Simulation summary

Task: estimate the r²SCAN+rVV10 result for an isolated sheet of V$_{2}$CdCl$_{6}$ (space group C2/m, No. 12) (2 layers) (remark: not the ground state).
Answer: electron affinity (EA) 3.23 eV

Task: estimate the DFT-PBEsol result for a neutral Tl vacancy (5-fold site) in Tl2Se2O5 (space group P1) (27-atom cell, from the pure elements) (remark: doubtful).
Answer: E$_{f}$ 2.01 eV